First-principles data

hexagonal PtPdSi (P-62m, No. 189), -1.5% biaxial strain in the (0001) plane, other dimensions held by PBE -> lowest ω_opt(Γ) (< 0 if imaginary) 57.40 cm^-1
tetragonal ThBiSe (P4/nmm, No. 129), on the lattice of ThSbSe by SevenNet-l3i5 (machine-learned potential) -> lowest ω_opt(Γ) (< 0 if imaginary) 31.95 cm^-1
NiAs-type TiSb (P6_3/mmc, No. 194) by PET-OMat-S (machine-learned potential) -> lowest ω_opt(Γ) (< 0 if imaginary) 137.4 cm^-1
tetragonal SnP (I4mm, No. 107), -3% biaxial strain in the (001) plane, other dimensions held by PET-MAD-S 1.6 (machine-learned potential) -> lowest ω_opt(Γ) (< 0 if imaginary) 248.0 cm^-1
trigonal B2AsSb (P3m1, No. 156), -2.4% biaxial strain in the (0001) plane by PBEsol -> lowest ω_opt(Γ) (< 0 if imaginary) 104.8 cm^-1
CdSiP2 chalcopyrite by PET-OMAD-S+D3(BJ) (machine-learned potential) -> lowest ω_opt(Γ) (< 0 if imaginary) 58.09 cm^-1
SbGaN2 (P3m1) by LDA -> lowest ω_opt(Γ) (< 0 if imaginary) 69.32 cm^-1
monoclinic Ti2PtNiSi4 (Pm, No. 6) by PET-OMat-S (machine-learned potential) -> lowest ω_opt(Γ) (< 0 if imaginary) 114.4 cm^-1
hexagonal AsI3 (P6_3, No. 173) by PET-OMat-S+D3(BJ) (machine-learned potential) -> lowest ω_opt(Γ) (< 0 if imaginary) 36.51 cm^-1
monoclinic Sc5Al2N7 (C2/m, No. 12) by PET-OMat-S (machine-learned potential) -> lowest ω_opt(Γ) (< 0 if imaginary) 115.3 cm^-1
cubic RbGeBr3 (Pm-3m, No. 221) by LDA -> lowest ω_opt(Γ) (< 0 if imaginary) 16.86 cm^-1
tetragonal SrPd2As2 (P4/mmm, No. 123) by PET-OMat-S (machine-learned potential) -> lowest ω_opt(Γ) (< 0 if imaginary) 93.13 cm^-1
orthorhombic TiSiO4 (Pmc2_1, No. 26) by MACE-MPA-0 (machine-learned potential) -> lowest ω_opt(Γ) (< 0 if imaginary) -41.67 cm^-1
KNaAl2Te4 (I422), +3% uniaxial strain along [001] by r²SCAN -> lowest ω_opt(Γ) (< 0 if imaginary) 23.23 cm^-1
PbSrHfZrO6 (F-43m) by PBEsol -> lowest ω_opt(Γ) (< 0 if imaginary) -176.8 cm^-1
trigonal Ga2BAs3 (P3m1, No. 156), -1% biaxial strain in the (0001) plane by MACE-MPA-0 (machine-learned potential) -> lowest ω_opt(Γ) (< 0 if imaginary) 56.94 cm^-1
NaPF6 (Fm-3m) by PBEsol (remark: doubtful) -> lowest ω_opt(Γ) (< 0 if imaginary) -31.78 cm^-1
BaHgAs (P63/mmc) by PET-OMAD-S (machine-learned potential) -> lowest ω_opt(Γ) (< 0 if imaginary) 41.30 cm^-1
In3GaSe4 (I-42m) by r²SCAN -> lowest ω_opt(Γ) (< 0 if imaginary) -42.44 cm^-1
monoclinic Y3Sc2InN6 (Cm, No. 8) by PET-OMat-S (machine-learned potential) -> lowest ω_opt(Γ) (< 0 if imaginary) 102.2 cm^-1
rhombohedral CsNaF2 (R-3m, No. 166) by SevenNet-0+D3(BJ) (machine-learned potential) -> lowest ω_opt(Γ) (< 0 if imaginary) 78.60 cm^-1
rutile MnF2 (P42/mnm) by PBEsol (remark: not the ground state; doubtful) -> lowest ω_opt(Γ) (< 0 if imaginary) 72.14 cm^-1
rhombohedral CaAl2SnO6 (R-3, No. 148), at 3 GPa by PBEsol -> lowest ω_opt(Γ) (< 0 if imaginary) 156.5 cm^-1, average high-frequency dielectric constant 3.216, long-wavelength index of refraction (isotropic average) 1.793, birefringence (ne − no) -0.113
trigonal PbMg2SSe2 (P-3m1, No. 164), on the lattice of PbCd2SSe2 by PET-OMAD-S (machine-learned potential) -> lowest ω_opt(Γ) (< 0 if imaginary) 56.99 cm^-1